Computed values

With r²SCAN+rVV10, we obtain for α-cristobalite SiO2(101) with 4.9 OCH3 per nm² and adsorbed H2O (molecularly adsorbed at 0.61 per nm²) (remark: not checked against measurements; at best metastable, as a reacted form is lower in r2SCAN+rVV10) an Ead (negative values indicate attraction to the surface) of -0.48 eV.